Ga4Al2AsP5 [P1, No. 1] by PBEsol+D3 → hole mass (harmonic mean over directions) 0.294 m_e, energy of mixing from Ga2AlP3 and Ga2AlAs3 in the Cc structure 4.297 meV/atom